r2SCANh predicts that neutral S on the Se site (S_Se) (site 2 of 4) in Ge6SSe4Te in P3m1, #156 (36-atom cell) has a computed widest gap near the Fermi level of 0.625 eV and a computed gap between filled and empty levels of 0.625 eV.

DFT (r2SCAN) predicts that O-site Cl (Cl_O) (site 1 of 4) in KLa2TaO6 in C2/m, #12 (1 in 24) has a substitution energy of 4.16 eV.

HSE06+D3(BJ) predicts that a 2D form of Ta2S in P4/nmm, #129 (1 layer) has a computed band gap of 0.00 eV.

DFT (r2SCAN) gives the Sc3Sb2S (11-20) surface in P-3m1, #164 (7.8 Å film) a work function of 3.94 eV.

hybrid DFT (HSE06) gives a neutral Pd vacancy in CaPdAlSi2 in I-4m2 (45-atom cell, from the pure elements) (remark: doubtful: it includes the strain energy of another functional's geometry) a formation energy of 2.67 eV.

OFR2 predicts that neutral interstitial Ar (Ar_i) in Y2Pd5Si2 in P4/mmm, #123 (36-atom cell, from the pure elements) (remark: doubtful: it includes the strain energy of another functional's geometry) has a formation energy of 7.19 eV.

hybrid DFT (HSE06) gives a (100)-cut slab of YbCu2Si2 (about 8 Å thick, with Ag for the outermost Cu) a work function of 4.28 eV.

WC predicts that Fe3PtNi8 in P2/m has a density of states within about 0.4 eV of the Fermi level of 0.841 states/eV per atom, a spin polarisation near the Fermi level of -58.23 % and a largest spin moment on one atom of 2.900 μB.

PBEsol0 predicts that a neutral H vacancy defect (v_H) in PH4Br in P4/nmm, #129 (48-atom cell) has a computed widest gap near the Fermi level of 3.000 eV, a computed gap between filled and empty levels of 2.465 eV, a net spin moment of the cell of 1 μB and a largest spin moment on one atom of 0.220 μB.

DFT (PBEsol) predicts that a neutral Ta vacancy defect (v_Ta) in TaMoC2 in P-3m1, #164 (36-atom cell) has a density of states within about 0.4 eV of the Fermi level of 0.527 states/eV per atom.

DFT (r2SCAN) predicts that the Y3CBi (10-10) surface in P63/mmc, #194 (11.7 Å film) has a surface energy of 0.54 J/m2.

DFT (r2SCAN) gives the IrGe (110) surface in Pnma, #62 (9.0 Å film) a surface energy of 1.89 J/m2.

r2SCAN+D3(BJ)-ATM predicts that the CaTa2O6 (010) surface in C2/m, #12 (5.7 Å film) has a surface energy of 1.26 J/m2.

hybrid DFT (HSE06) gives Se substituting for In in thortveitite-type In2Ge2O7 in C2/m (1 in 6) (remark: doubtful: a missing or small moment may come from starting with too little spin, or none) a substitution energy of 6.79 eV.

DSH predicts that Sc-site Cd (Cd_Sc) in Sc3GaO6 in R-3, #148 (1 in 12) has a computed widest gap near the Fermi level of 5.027 eV, a computed gap between filled and empty levels of 1.865 eV, a net spin moment of the cell of 1 μB and a largest spin moment on one atom of 0.548 μB.

optB88-vdW predicts that TaNbSi in Fmmm has a density of states within about 0.2 eV of the Fermi level of 0.634 states/eV per atom.

PET-OMat-S (machine-learned potential) predicts that Cd substituting for In (site 5 of 6) in In6Al2P5Sb3 in Pm (1 in 12) has a substitution energy of 0.26 eV.

DFT (PBEsol) gives Sr-site vanadium in tetragonal perovskite SrHfO3 (1 in 8) a net spin moment of the cell of 3 μB and a largest spin moment on one atom of 2.308 μB.

TPSS gives a neutral Bi vacancy defect (v_Bi) (5-fold site) in Ba2GeBi5 in I4mm, #107 (32-atom cell, from the pure elements) (remark: doubtful: it includes the strain energy of another functional's geometry) a formation energy of 0.89 eV.

DFT (PBEsol) gives MnFeSi in P-62m, #189 a volume of 11.5 Å³/atom.

DFT (r2SCAN) predicts that the (11-20) surface of Zr3Ta2AlC2 in P3m1 (6.3 Å film) has a work function of 3.22 eV.

DFT (r2SCAN) gives the TeSe (001) surface in P212121, #19 (16.8 Å film) an electron affinity of 4.14 eV.

hybrid DFT (HSE06) gives a neutral Ti-on-Nb antisite (site 2 of 2) in Nb2TiMoC4 in I-4m2 (32-atom cell, from the pure elements) (remark: doubtful: it includes the strain energy of another functional's geometry) a formation energy of -0.86 eV.

r2SCAN+D3(BJ) predicts that a neutral Ir vacancy (next to 10 Ir and 2 V) in VIr7 in Fm-3m (32-atom cell, Ir-rich) has a formation energy of 2.69 eV.